1. ω-zirconium: DFT (r2SCAN) (remark: without LO-TO splitting) ω$_{max}$(Γ) 157 cm-1
2. trigonal AlYO$_3$ (space group P3m1), +1% isotropic strain within the (0001) plane: DFT-PBEsol (remark: without LO-TO splitting) ω$_{max}$(Γ) 726 cm-1